* gaseous Ta(NtBu)(OH)3, name: (tert-butylimido)trihydroxotantalum: binary-encounter-Bethe (BEB) theory on G0W0 levels//ωB97X-D3(BJ) (remark: not checked against measurements) total EI cross section (10 eV) 0.196 Å², total EI cross section (12 eV) 0.796 Å², total EI cross section (15 eV) 3.29 Å², total EI cross section (20 eV) 8.70 Å², total EI cross section (30 eV) 16.4 Å², total EI cross section (50 eV) 23.0 Å²
* gaseous Mo(NH2)3, name: triamidomolybdenum: binary-encounter-Bethe (BEB) theory on Hartree-Fock orbitals with an ωB97M-V threshold (remark: not checked against measurements) total EI cross section (10 eV) 0.241 Å²
* gaseous Ga(tBu)3, name: tris(tert-butyl)gallium: binary-encounter-Bethe (BEB) theory on G0W0 levels//ωB97X-D3(BJ) (remark: not checked against measurements) total EI cross section (10 eV) 0.620 Å², total EI cross section (12 eV) 1.61 Å², total EI cross section (15 eV) 5.59 Å², total EI cross section (20 eV) 14.8 Å², total EI cross section (30 eV) 27.7 Å², total EI cross section (50 eV) 37.8 Å²